Simulation summary

formula  space group  method  magnetic moment [μB per atom]
Ta$_{2}$SiO$_{7}$  C2/c, No. 15  r²SCAN+rVV10  0.00
Cs$_{2}$Ag$_{2}$SiF$_{12}$  C2/m, No. 12  r2SCAN  0.00